Computed values

We ran DD-PBE0 on HSE06 geometries on Ca on Ga's site in wurtzite GaN in P63mc (charge +1, spin 1, about Cs symmetry, nucleus: Ca with 4 N at 2.19 to 2.26 Å, part of the defect, 2.26 Å from the atom with the most spin) (remark: the sign means little, as η is near 1) and found that its ⁴³Ca nuclear quadrupole coupling constant is -3.07 MHz.

We ran r2SCAN on HSE06 geometries on the calcium–fluorine complex (Ca(Y)–F(O)) in C-type Y₂O₃ (charge -1, spin 1/2, on the Y site with 6 O at a mean 2.28 Å, about C1 symmetry, nucleus: Ca with 5 O at 2.27 to 2.38 Å and 1 F at 2.30 Å, part of the defect, 4.24 Å from the atom with the most spin) and found that its ⁴³Ca nuclear quadrupole coupling constant is -4.05 MHz and its N↑ − N↓ in the atom's Voronoi cell is 0.001 electrons.